DFT results

Compound & Symmetry & Case & Method & Remark & Result \\
\hline
TiRuGe & Ima2 & r2SCAN structure, axes c < a < b & LAK & - & specific Sharvin conductance, (001) plane 0.130 ×10¹⁵ S/m²; specific Sharvin conductance, (100) plane 0.235 ×10¹⁵ S/m²; specific Sharvin conductance, (010) plane 0.0951 ×10¹⁵ S/m²; specific Sharvin conductance, (110) plane 0.216 ×10¹⁵ S/m²; specific Sharvin conductance, (101) plane 0.192 ×10¹⁵ S/m²; specific Sharvin conductance, (011) plane 0.130 ×10¹⁵ S/m² \\
Ru-site vacancy in a-Ru$_{46}$W$_{28}$N$_{26}$ & - & site-averaged & DFT-r2SCAN & not checked against measurements; a learned potential made the glass; only 2 sites gave a value; sites were chosen for an easy hop of the host's atom & vacancy-mediated migration barrier of an adjacent Ru atom into the empty site 0.90 eV \\
BH$_2$Cl* on Ir(111) & - & - & RPBE//rev-vdW-DF2 & the same calculation in rev-vdW-DF2 missed its lab check on binding energies & adsorption free energy in the harmonic approximation at 200 °C and 10 Pa 0.00 eV; adsorption free energy in the harmonic approximation at 300 °C and 10 Pa 0.25 eV; adsorption free energy in the harmonic approximation at 400 °C and 10 Pa 0.51 eV \\
dissociation step *Ti(NH)F$_3$ → *TiF$_3$ + *NH on the (100) facet of TiN terminated by both N and Ti & - & - & rev-vdW-DF2 & this method missed its lab check & E$_{TS}$ − E$_{IS}$, with the adsorbed reactant as initial state 2.65 eV \\